- trigonal KScPuBr₆ (P3̄1c): r2SCAN+rVV10 effective valence band density of states (300 K) 1.4e+21 cm⁻³, VB1–VB2 splitting in the spin channel of the VBM 0.00 eV
- monoclinic La₈CoRh₂Pd (P2/m): r2SCAN number of electrons in occupied 5d states per La atom 2.1, occupied La 5d band center relative to the Fermi level -1.64 eV, number of electrons in occupied 4f states per La atom 0.2, occupied La 4f band center relative to the Fermi level -1.91 eV, number of electrons in occupied 3d states per Co atom 7.9, occupied Co 3d band center relative to the Fermi level -1.77 eV
- tetragonal Hf₂TiAl (P4/mmm): r2SCAN energy width ΔE of the hyperbolic window 0.00 eV, mean imaginary part of the interband dielectric function from 800 to 2500 nm 50
- cubic CaIrF₆ (Fm3̄m): r2SCAN electron DOS effective mass 5.8 m_e, N_c at room temperature 3.5e+20 cm⁻³, spacing of the two lowest conduction bands in the spin channel of the CBM 2.86 eV, separation between E_c↑ and E_c↓ 2.66 eV, valence-band hole effective mass 7.1 m_e, hole DOS effective mass 12 m_e